{"compound": "Si32P4O74 model of phosphosilicate glass with one phosphorus atom per eight silicon atoms", "system": "reaction P-O + H2S → P-SH + H-O of one molecule with one P-O bond, in the product state for a representative 1.55 Å P–O bond, attacked P coordinated by 4 O, leaving O by 1 P and 1 Si at 152° to the bond", "method": "r2SCAN+rVV10", "remark": "the glass is a bond-switching model", "Bader atomic charge Q of the attacked phosphorus centre [e]": 3.31, "atoms-in-molecules (AIM) net charge of the leaving oxygen [e]": -1.49, "partial charge (Bader) on the molecule's S [e]": -0.60, "AIM charge on the hydrogen atom being transferred [e]": 0.68}